Hf2NiCu3 (space group P4mm) was studied in DFT (r2SCAN), where its number of electrons in occupied 5d states per Hf atom equals 3.3, its centroid of the occupied Hf 5d PDOS (EF = 0) equals -2.78 eV, its number of electrons in occupied 3d states per Ni atom equals 8.8, its centroid of the occupied Ni 3d PDOS (EF = 0) equals -2.06 eV, its number of electrons in occupied 3d states per Cu atom equals 9.6 and its centroid of the occupied Cu 3d PDOS (EF = 0) equals -3.69 eV.

Within DFT (r2SCAN), Pt₆CrTi (space group P4/mmm) (remark: metallic, and in good metals electrons carry most of the heat) is found to have a Pugh's ductility index (B/G) of 2.32, a vl of 4.68 km s⁻¹, a transverse sound velocity of 2.45 km s⁻¹, an average elastic wave velocity vm of 2.74 km s⁻¹, a Debye temperature of 331 K and an amorphous limit of the lattice thermal conductivity of 0.88 W m⁻¹ K⁻¹.

Within DFT (r2SCAN), AgCuMg₂As₂ (space group Pm) is found to have a Cu 3d partial density of states at the Fermi level per eV per Cu atom of 0.015, an Ag 4d partial density of states at the Fermi level per eV per Ag atom of 0.010, an As 4s partial density of states at the Fermi level per eV per As atom of 0.004 and an As 4p partial density of states at the Fermi level per eV per As atom of 0.038.

C7H3CdNO4 (space group P21/c) was studied in r2SCAN+rVV10, where its elastic stiffness C46 equals -5.6 GPa.

InTe₂O₅F (space group C222₁) was studied in DFT (r2SCAN), where its hydrostatic pressure coefficient of the energy gap equals -4.3 meV/GPa, its theoretical V(dE_g/dV) equals 0.18 eV, its theoretical direct-gap volume deformation potential aV equals -0.27 eV and its bulk modulus B equals 40.9 GPa.

C₂₂H₁₆F₆O₂S₂ (space group P1̄) was studied in r2SCAN+rVV10, where its hydrostatic pressure coefficient of the energy gap equals -20.9 meV/GPa, its theoretical V(dE_g/dV) equals 0.24 eV, its theoretical direct-gap volume deformation potential aV equals 0.37 eV and its bulk modulus B equals 11.6 GPa.

Within DFT (r2SCAN), ZnCoY₃ (space group C2/m) is found to have a net spin moment of 0.00 Bohr magnetons per atom.

Within DFT (r2SCAN), HfZrFe2 (space group P4/mmm) is found to have a Fe-projected spin moment magnitude from a calculation with spin-orbit coupling of 1.23 μ_B.

Within DFT (r2SCAN), In₃Ni₂Sr₃ (space group Cmcm) is found to have a mean atoms-in-molecules (AIM) basin volume for Sr of 21.7 Å^3, a mean atoms-in-molecules (AIM) basin volume for Ni of 23.7 Å^3 and a mean atoms-in-molecules (AIM) basin volume for In of 34.4 Å^3.

Within DFT (r2SCAN), BiAg₂S₃ (space group P1̄) is found to have a plasma energy of 2.43 eV, an rms Fermi velocity ⟨v_F²⟩^(1/2) of 3.45 ×10⁵ m/s, a figure of merit ρ0λ of 30.9 ×10⁻¹⁶ Ω m², a minimum unscreened plasma frequency of 1.48 eV, a largest principal plasma frequency of 3.41 eV and a figure of merit ρλ along the optimal transport axis of 16.8 ×10⁻¹⁶ Ω m².

Within hybrid DFT (HSE06), In₂O₂F₆ (space group Fmmm) is found to have a theoretical band gap Eg of 4.23 eV.

Within DFT (r2SCAN), orthorhombic SrSnO3 (space group Pnma) is found to have a number of electrons in occupied 5s states per Sn atom of 0.6, a tin 5s band centre (filled states only, valence band top at zero) of -6.47 eV, a number of electrons in occupied 5p states per Sn atom of 0.9, a tin 5p band centre (filled states only, valence band top at zero) of -3.59 eV, a number of electrons in occupied 2p states per O atom of 5.2 and an oxygen 2p band centre (filled states only, valence band top at zero) of -1.64 eV.